Simulation summary

DFT-PBEsol run on Y2Co3AlGe4 (space group #115) finished: density of states within about 0.4 eV of the Fermi level = 0.672 states/eV per atom, spin polarisation near the Fermi level = -1.63 %, largest spin moment on one atom = 0.068 μB
MVS run on Fe2CoPd8 (space group C2/m) finished: density of states within about 0.4 eV of the Fermi level = 0.716 states/eV per atom, spin polarisation near the Fermi level = -59.70 %, largest spin moment on one atom = 3.418 μB
DFT-r2SCAN run on TiMoSiC3 (space group #156), neutral carbon vacancy (site 2 of 6), supercell of 48 atoms finished: density of states within about 0.4 eV of the Fermi level = 0.201 states/eV per atom
DFT-r2SCAN run on Sc4As3Se (space group #65), iodine-for-selenium substitution, 1-in-4 replacement finished: density of states within about 0.4 eV of the Fermi level = 0.313 states/eV per atom
DFT-HSE06 run on Y6Ge2Se3S (space group #2), neutral yttrium vacancy (next to 1 Ge, 2 S and 3 Se), supercell of 36 atoms finished: density of states within about 0.4 eV of the Fermi level = 0.190 states/eV per atom
HLE17 run on RbTcF6 (space group #166) (remark: doubtful: the average over energy may be far from the value at the Fermi level itself, and can even change the other way) finished: density of states within about 0.4 eV of the Fermi level = 1.044 states/eV per atom
DFT-HSE06 run on Mg2TiIr5B2 (space group #127) (remark: doubtful) finished: density of states within about 0.4 eV of the Fermi level = 0.169 states/eV per atom
MS0 run on ErCo2Si2 (space group #139) (remark: doubtful: the cells may be in different spin or electronic states, so their differences needn't come from the stated change) finished: density of states within about 0.4 eV of the Fermi level = 0.888 states/eV per atom, spin polarisation near the Fermi level = -60.88 %, largest spin moment on one atom = 2.673 μB
MGGAC run on Ca2Pd3Sb2 (space group C2/m), neutral Pd vacancy (6-fold site), 28-atom cell finished: density of states within about 0.4 eV of the Fermi level = 0.402 states/eV per atom
DFT-PBEsol run on FeCo11 (space group C2), C substituting for Co (site 4 of 4), 1 in 33 finished: density of states within about 0.4 eV of the Fermi level = 1.085 states/eV per atom, spin polarisation near the Fermi level = -38.14 %, largest spin moment on one atom = 2.482 μB
DFT-HSE06 run on Cu3Al (space group #59), bismuth-for-aluminum substitution, 1-in-8 replacement finished: density of states within about 0.4 eV of the Fermi level = 0.252 states/eV per atom
DFT-PBEsol run on Pb2CdHgSn4Se8 (space group #10) finished: density of states within about 0.4 eV of the Fermi level = 0.243 states/eV per atom
DFT-PBEsol run on Te (space group #221), substitutional selenium, 1-in-64 replacement finished: density of states within about 0.4 eV of the Fermi level = 0.578 states/eV per atom
AM05 run on LaY3Po4 (space group #221) finished: density of states within about 0.4 eV of the Fermi level = 0.728 states/eV per atom
DFT (LDA) run on SrAgZn (space group #189) finished: density of states within about 0.4 eV of the Fermi level = 0.620 states/eV per atom
DFT-HSE06 run on SrAuZn2Ge (space group Fmm2) finished: density of states within about 0.4 eV of the Fermi level = 0.277 states/eV per atom
HSEsol run on A15 Ti3Ir (space group Pm-3n), Li substituting for Ti, 1 in 24 finished: density of states within about 0.4 eV of the Fermi level = 0.846 states/eV per atom
HISS run on La6Bi2AsTe3 (space group #2) finished: density of states within about 0.4 eV of the Fermi level = 0.333 states/eV per atom
DFT (LDA) run on Mg6Ag2Ga (space group #164) (remark: doubtful) finished: density of states within about 0.4 eV of the Fermi level = 0.270 states/eV per atom
DFT-r2SCAN run on LaY2InO (space group P4/mmm), neutral B interstitial, 30-atom cell finished: density of states within about 0.4 eV of the Fermi level = 0.582 states/eV per atom
DFT-r2SCAN run on Zr3NbN3 (space group #63) finished: density of states within about 0.4 eV of the Fermi level = 0.445 states/eV per atom
DFT-r2SCAN run on Y2VIr3 (space group R-3m), W substituting for V, 1 in 4 finished: density of states within about 0.4 eV of the Fermi level = 0.542 states/eV per atom
MS-B86bl run on HfTiSn (space group #189) finished: density of states within about 0.4 eV of the Fermi level = 0.676 states/eV per atom
DFT-HSE06 run on Y4AsTe3 (space group Cmmm) finished: density of states within about 0.4 eV of the Fermi level = 0.376 states/eV per atom
DFT-r2SCAN run on YMnSi (space group #62) finished: density of states within about 0.4 eV of the Fermi level = 0.630 states/eV per atom, largest spin moment on one atom = 3.775 μB
rVV10 run on BaRhAl6 (space group #123), neutral rhodium vacancy, supercell of 32 atoms finished: density of states within about 0.4 eV of the Fermi level = 0.368 states/eV per atom
OFR2 run on SrTaIr (space group #129) finished: density of states within about 0.4 eV of the Fermi level = 0.752 states/eV per atom
DFT (LDA) run on Y3PdZn3Si2 (space group #157), neutral yttrium vacancy, supercell of 27 atoms finished: density of states within about 0.4 eV of the Fermi level = 0.462 states/eV per atom
optB88-vdW run on Ti2NbB4 (space group #71), tantalum-for-niobium substitution, 1-in-5 replacement finished: density of states within about 0.4 eV of the Fermi level = 0.329 states/eV per atom
DFT-HSE06 run on PdAu4In (space group #12) finished: density of states within about 0.4 eV of the Fermi level = 0.259 states/eV per atom
HISS+SOC run on RuAl6 (space group Cmcm), Co substituting for Ru, 1 in 4 finished: density of states within about 0.4 eV of the Fermi level = 0.222 states/eV per atom
DFT-HSE06 run on Ta2Nb3VN6 (space group #187), lead-for-niobium substitution (site 2 of 2), 1-in-12 replacement finished: density of states within about 0.4 eV of the Fermi level = 0.204 states/eV per atom